Simulation summary

GdAlH$_{6}$ (R$\bar{3}$m) | SevenNet-l3i5 (machine-learned potential) | elastic constant C44 27.48 GPa | Poisson's ratio (Hill average) 0.247 | longitudinal speed of sound in a polycrystal 5.193 km/s | transverse speed of sound in a polycrystal 3.010 km/s | elastic Debye temperature 485.2 K